DFT results

According to r2SCAN+SOC, RuIn2 (space group P4/mmm) has a density of states within about 0.4 eV of the Fermi level of 0.449 states/eV per atom.
According to HSE03, CdO (space group Fm-3m) (+1.5% uniaxial strain along [001]) has a calculated band gap of 0.6 eV. Experiment gives CdO (Fm-3m) an optical gap of 2.29 eV (polycrystal, direct, Burstein-shifted, electron concentration 0.9 to 1.6e20 cm-3, photocurrent quantum yield spectra).